DFT results

Cd2HfO4 in C2/m, +1.5% biaxial strain in the (001) plane
functional: r2SCAN
energy difference ΔE with respect to the unstrained lattice: 2.601 meV atom⁻¹
average in-plane stress (tensile positive): 1.988 GPa

Hg3In3As2PSe3 in Cm, no. 8, biaxially strained by +1.5% in the (010) plane
functional: r2SCAN+D3(BJ)-ATM
energy difference ΔE with respect to the unstrained lattice: 3.715 meV atom⁻¹
average in-plane stress (tensile positive): 1.427 GPa

In3GaAs3Sb in Pm, no. 6, +1.5% [001] uniaxial strain, lateral dimensions fixed
functional: PET-OMat-S (machine-learned potential)
energy difference ΔE with respect to the unstrained lattice: 1.799 meV atom⁻¹
longitudinal stress in uniaxial tension (+) or compression (−): 1.270 GPa

PtS in P42/mmc, no. 131, +2% [100] uniaxial strain, lateral dimensions fixed
functional: PBEsol
energy difference ΔE with respect to the unstrained lattice: 4.698 meV atom⁻¹
longitudinal stress in uniaxial tension (+) or compression (−): 4.055 GPa

LiInTe2 in P-3m1, no. 164, +1.5% [11-20] uniaxial strain, lateral dimensions fixed
functional: r2SCAN+rVV10
energy difference ΔE with respect to the unstrained lattice: 1.334 meV atom⁻¹
longitudinal stress in uniaxial tension (+) or compression (−): 1.038 GPa

InGaNAs in R3m, no. 160, biaxially strained by -3% in the (0001) plane
functional: HSE06
energy difference ΔE with respect to the unstrained lattice: 19.43 meV atom⁻¹
average in-plane stress (tensile positive): -5.901 GPa

Ge2N2O in Cmc21, no. 36, +2% [010] uniaxial strain, lateral dimensions fixed
functional: r2SCAN
energy difference ΔE with respect to the unstrained lattice: 2.818 meV atom⁻¹
longitudinal stress in uniaxial tension (+) or compression (−): 3.435 GPa

ordered Mg0.5Hg0.5Te in P-4m2, no. 115, biaxially strained by -0.5% in the (001) plane
functional: PBEsol
energy difference ΔE with respect to the unstrained lattice: 0.199 meV atom⁻¹
average in-plane stress (tensile positive): -0.189 GPa

Si in C2/m, no. 12, biaxially strained by +3% in the (001) plane
functional: SCC-DFTB (tight binding)
energy difference ΔE with respect to the unstrained lattice: 19.10 meV atom⁻¹
average in-plane stress (tensile positive): 4.674 GPa

Zr3GeO8 in I-42m, no. 121, [001], [110] shear strain component = +0.75%
functional: MS0
energy difference ΔE with respect to the unstrained lattice: 0.057 meV atom⁻¹
shear component of the stress tensor: 0.222 GPa

anatase HfO2, +2% [001] uniaxial strain, lateral dimensions fixed
functional: BEEF-vdW
energy difference ΔE with respect to the unstrained lattice: 3.503 meV atom⁻¹
longitudinal stress in uniaxial tension (+) or compression (−): 4.267 GPa

Ag2BiAsO6 in C2, no. 5, +2.4% [100] uniaxial strain
functional: r2SCAN+SOC
energy difference ΔE with respect to the unstrained lattice: 3.271 meV atom⁻¹
longitudinal stress in uniaxial tension (+) or compression (−): 3.234 GPa

Na2LiInBr2Cl4 in P1, no. 1, +1.6% [100] uniaxial strain, lateral dimensions fixed
functional: PET-OMat-S (machine-learned potential)
energy difference ΔE with respect to the unstrained lattice: 0.690 meV atom⁻¹
longitudinal stress in uniaxial tension (+) or compression (−): 0.491 GPa

CdZnTe2 in R3m, +4.5% shear strain between [1-100] and [0001]
functional: MS1
energy difference ΔE with respect to the unstrained lattice: 2.953 meV atom⁻¹
shear component of the stress tensor: 0.738 GPa

CuBiOTe in P4/nmm, no. 129, +1.5% [100] uniaxial strain
functional: r2SCAN
energy difference ΔE with respect to the unstrained lattice: 1.441 meV atom⁻¹
longitudinal stress in uniaxial tension (+) or compression (−): 1.518 GPa

GeSi3 in P-4m2, +0.75% biaxial strain in the (001) plane
functional: PET-OMAD-S (machine-learned potential)
energy difference ΔE with respect to the unstrained lattice: 0.953 meV atom⁻¹
average in-plane stress (tensile positive): 0.982 GPa

PbCd2ZnSe4 in Pm, -1.2% biaxial strain in the (001) plane
functional: SevenNet-0 (machine-learned potential)
energy difference ΔE with respect to the unstrained lattice: 1.414 meV atom⁻¹
average in-plane stress (tensile positive): -0.628 GPa

Al4NSb3 in I-42m, no. 121, +4.5% [110] uniaxial strain
functional: r2SCAN+SOC
energy difference ΔE with respect to the unstrained lattice: 14.15 meV atom⁻¹
longitudinal stress in uniaxial tension (+) or compression (−): 4.239 GPa

BaAl2O4 in C2, -3.6% uniaxial strain along [001]
functional: r2SCAN
remark: doubtful
energy difference ΔE with respect to the unstrained lattice: 10.06 meV atom⁻¹
longitudinal stress in uniaxial tension (+) or compression (−): -4.565 GPa

Mg3CdS4 in P-43m, -2.25% uniaxial strain along [001], other dimensions held
functional: PBEsol
energy difference ΔE with respect to the unstrained lattice: 2.870 meV atom⁻¹
longitudinal stress in uniaxial tension (+) or compression (−): -1.644 GPa

LiNbO3-type LiTaO3, biaxially strained by -1.6% in the (10-10) plane
functional: PBEsol
energy difference ΔE with respect to the unstrained lattice: 5.036 meV atom⁻¹
average in-plane stress (tensile positive): -4.850 GPa

rock-salt YN in Fm-3m, +1.5% uniaxial strain along [001]
functional: TM
energy difference ΔE with respect to the unstrained lattice: 2.856 meV atom⁻¹
longitudinal stress in uniaxial tension (+) or compression (−): 4.269 GPa

ScGaAl2N4 in Pmm2, no. 25, biaxially strained by +2% in the (001) plane
functional: PET-OMAD-S (machine-learned potential)
energy difference ΔE with respect to the unstrained lattice: 5.385 meV atom⁻¹
average in-plane stress (tensile positive): 3.732 GPa

wurtzite GaP, -2.25% (11-20) biaxial strain, out-of-plane dimension fixed
functional: PBEsol
energy difference ΔE with respect to the unstrained lattice: 15.11 meV atom⁻¹
average in-plane stress (tensile positive): -5.239 GPa